Calculated properties

compound & space group & system & theory & remark & result \\
\hline
the aqueous cleavage of the Hf-O bond of Hf(OH)2F-OHf(OH)3 (a cluster model of HfO2) by H2O2 (keeping its O-O bond) & - & 3 further explicit waters, etchant at 1 mol/L, an alternative to the lowest path found, a path on which the metal first binds the new group & r²SCAN-D4/SMD//B3LYP-D4 & this method missed its lab check; the metal has fewer neighbors than in many solids, so may react far more easily than its film; the metal may hold too few waters; ωB97M-V's barriers on metals are below measured ones; forms with a further bridge, which can be much lower, were left out & Gibbs energy barrier at 25 °C (largest rise from the reactants or any minimum reached first) 63.1 kJ/mol \\
reaction RhCl(CO)₂* → Rh(CO)₂* + Cl* on Al/Rh-terminated RhAl(110) precovered with 5.9 Cl per nm² & - & 1.01 nm² cell & optB88-vdW//rev-vdW-DF2 & the same calculation in rev-vdW-DF2 missed its lab check on clean surfaces' barriers; an adsorbed state may be short-lived; the saddle has no imaginary mode on a rigid slab & activation barrier from the adsorbed reactant 0.00 eV \\
titanium (Ti) & P6₃/mmc, #194 & substitutional lanthanum atom & PBEsol on r²SCAN geometries & not checked against measurements & solution energy (against bulk La) 1.58 eV \\
otherwise adsorbate-free GaAs(110) surface & - & reaction CH3* + H* → CH4(g) (recombinative desorption) at two bonded surface atoms (Ga-CH3 and Bi-H), 1.35 nm² cell & r²SCAN+rVV10 & - & C-H distance at the transition state (a bond that the reaction forms) 1.62 Å; Ga-C distance at the transition state (a bond that the reaction breaks) 2.14 Å; Bi-H distance at the transition state (a bond that the reaction breaks) 2.13 Å; lower bound on the transition state's imaginary frequency 1054 cm-1 \\
fluorinated wurtzite ZnO(10-10), with 11.9 F per nm² & - & ligand transfer F* + HfCl4 → Cl* + HfFCl3, which hands Cl to a top Zn atom (originally bonded to 4 F and 1 O), 1.34 nm² cell & r²SCAN+rVV10 & the saddle may be that of another motion; the surface is metastable, as it has a lower form & Bader charge of the reacting F atom at the transition state -0.79 e; Bader charge of the reacting Hf atom at the transition state 2.55 e; Bader charge of the reacting Cl atom at the transition state -0.61 e \\
diamond cubic silicon & Fd3̄m, #227 & complex of a substitutional bismuth atom and a substitutional tellurium atom, charge 0, spin 1/2, about C3v symmetry, nucleus: Te with 3 Si at 2.57 to 2.58 Å and 1 Bi at 3.21 Å, part of the defect, 2.57 Å from the atom with the most spin & PBEsol on HSE06 geometries & probably depends on the cell's size; the isotropic part lacks core polarization; in a test radical the isotropic part was over 25% off the all-electron value & isotropic ¹²⁵Te hyperfine coupling a -1426 MHz; axial ¹²⁵Te hyperfine coupling b (A∥ = a + 2b) -35.7 MHz \\
zinc-blende gallium arsenide & - & complex of a boron-on-gallium substitution and a vacancy on the arsenic sublattice, charge 0, spin 1/2, about Cs symmetry, nucleus: Ga with 3 As at 2.50 to 2.62 Å and 1 Ga at 2.86 Å, 4.15 Å from the atom with the most spin, mean of 2 alike & r²SCAN on HSE06 geometries & this charge is never the stable one; rough, as it's sensitive to the k-mesh; the isotropic part lacks core polarization; in a test radical the isotropic part was over 25% off the all-electron value & isotropic ⁶⁹Ga hyperfine coupling a 58.9 MHz; axial ⁶⁹Ga hyperfine coupling b (A∥ = a + 2b) 1.79 MHz \\
Sc substituting for one Zr atom at a depth of 1.1 Å in Si-terminated ZrSi₂(021) & - & axes c < a < b & rev-vdW-DF2 & this method missed its lab check on pure metals & substitution energy (Sc taken from solid Sc, Zr returned to solid Zr) 0.13 eV; segregation energy (from the like site 4.6 Å deep, negative if this site is favored) -0.21 eV \\
W at the Cu(111)/TiN(111) coincidence interface with Ti-terminated TiN & - & one solute atom per 0.66 nm², matched at 4:3 surface cells, rotated by 30°, TiN strained by -2.4% and -2.4% & r2SCAN & not checked against measurements; an idealized interface, with no sites tried inside the TiN; the conductor would break within itself first & free-surface segregation energy from a substitutional site in bulk Cu (negative if bound) (solute on the TiN fracture surface) 0.69 eV \\
β-Si₃N₄(0001) with surface densities of 6.0 nm⁻² for NH₂ and 6.0 nm⁻² for NH & - & band of the bend of NH bonded to two Si (mixed with the torsion of NH2 bonded to Si; the lower in wavenumber of 2 such; one mode per cell) at the reacting site before the step N-H* + N-HfCl3* → (N)2HfCl2* + HCl (earlier: HfCl4 binds at N-H and loses Cl as HCl), 1.5 nm² cell & PBEsol & not checked against measurements; rough, from few k-points & infrared intensity (per cell, summed over both in-plane directions) 23 km/mol \\
CH₃OH* dissociation to CH₂OH* and H* on Ru(0001) with 1.9 preadsorbed methylcyclopentadienyl groups per nm² & - & 1.59 nm² cell & harmonic transition-state theory on rev-vdW-DF2 & this method missed its lab check on clean surfaces' barriers; any barrier to entering the layer is left out & log10 of the reaction probability per collision from the gas (300 °C, if the layer doesn't block it) -3.7 \\
periclase (magnesium oxide) & - & complex of a sodium-on-magnesium substitution and a sodium-on-magnesium substitution, in its lowest form at each charge & HSEsol & the pair may not be bound; not checked against measurements & transition level above valence band (-1/-2) 0.94 eV; pressure coefficient of the transition level's height above the valence band (-1/-2) 8 meV/GPa; pressure coefficient of the transition level's depth below the conduction band (-1/-2) 55 meV/GPa \\